Calculated properties

[rVV10] ordered MoS1.25Te0.75 (#6), neutral Mo(Te) defect (site 1 of 3), 24-atom supercell: calculated E_gap (HOMO-LUMO) = 0.000 eV
[PET-OMat-S (machine-learned potential)] TaRu2Fe (110) (#225), film 6.5 angstroms in thickness: surface formation energy = 2.4 J m⁻²